Simulation summary

We ran r2SCAN+rVV10 on hexagonal Pt2Si3(0001)/C-type Lu2O3(110) and found that its shortest interatomic distance across the interface is 1.69 Å and its interface dipole Δ is 2.48 eV.

When body-centered cubic Na(110)/cubic pyrochlore Ca2Nb2O7(110) is calculated with r2SCAN+rVV10 (remark: this method failed a lab check: work of separation), the interface separation energy is 0.756 J/m2.

When the GaW/HfO2 interface is calculated with DFT (r2SCAN) (remark: a learned potential made the glass; this method failed a lab check: effective work function on HfO₂), the WF_eff is 4.06 eV.

When cubic RbHgF3(100)/rhombohedral GaBO3(10-14) is calculated with r2SCAN+rVV10, the interface separation energy is 1.29 J/m2, the shortest interatomic distance across the interface is 1.88 Å and the interface dipole Δ is -2.48 eV.

We ran r2SCAN+rVV10 on a W0.75Mo0.25Se2/SnSe van der Waals heterostructure and found that its E_bind is 20.1 meV/Å², its d_interlayer is 3.40 Å and its interface dipole Δ is -0.0211 eV.

When monoclinic Pd7Se2(001)/D0a Cu3Al(100), lattice match 4 is calculated with r2SCAN+rVV10, the interface separation energy is 2.56 J/m2, the shortest interatomic distance across the interface is 2.34 Å and the work function of Pd7Se2 minus that of Cu3Al is 0.0480 eV.

When cubic ScAs(100)/trigonal Ta2C(0001), lattice match 3 is calculated with r2SCAN+rVV10, the interface separation energy is 3.21 J/m2, the shortest interatomic distance across the interface is 2.64 Å and the work function of ScAs minus that of Ta2C is -0.706 eV.

When a PtS2/PdSe2 van der Waals heterostructure is calculated with r2SCAN+rVV10, the E_bind is 15.2 meV/Å², the d_interlayer is 3.20 Å and the interface dipole Δ is 0.123 eV.

We ran r2SCAN+rVV10 with HSE06 band edges on Cmcm ScGe(010) on F-43m CuCl(110) (remark: this method failed a lab check: a barrier's change between two metals on one substrate) and found that its barrier height Φ_Bn is 0.247 eV and its barrier height Φ_Bp is 2.12 eV.

We ran an estimate of the branch point (r2SCAN+rVV10) on ordered Ga0.75Al0.25N (Pm, monoclinic) and found that its charge neutrality level (CNL) measured from the top of the valence band is 2.10 eV.

When an AgNbO3/PbGe0.25Hf0.75O3 heterostructure, strained to AgNbO3 (001) is calculated with a dielectric-dependent hybrid with spin–orbit coupling, the valence band lineup (AgNbO3 measured from PbGe0.25Hf0.75O3) is -0.146 eV, the calculated bandgap of AgNbO3 is 2.26 eV and the calculated bandgap of PbGe0.25Hf0.75O3 is 3.03 eV.

We ran r2SCAN+rVV10 on CrB-type NiB(010)/tetragonal Hf2Ge(211) and found that its interface separation energy is 3.31 J/m2, its shortest interatomic distance across the interface is 2.18 Å and its work function of NiB minus that of Hf2Ge is 0.867 eV.

We ran r2SCAN+rVV10 with HSE06 band edges on Pnma CaH2(001) on Pm-3m CsBr(110) and found that its valence band lineup (CaH2 measured from CsBr) is 1.72 eV and its conduction band lineup (CaH2 measured from CsBr) is 0.279 eV.

We ran r2SCAN+rVV10 on orthorhombic NbB(001)/SnSe(100) [Pnma] (remark: this method failed a lab check: work of separation) and found that its interface separation energy is 1.67 J/m2.

When P63/mmc Re(0001) on Pnma Sr3GeO(100) is calculated with r2SCAN+rVV10, the shortest interatomic distance across the interface is 2.62 Å and the interface dipole Δ is 3.04 eV.

When MoSeTe on PtSSe is calculated with r2SCAN+rVV10 with HSE06 band edges, the conduction band lineup (MoSeTe measured from PtSSe) is 0.397 eV.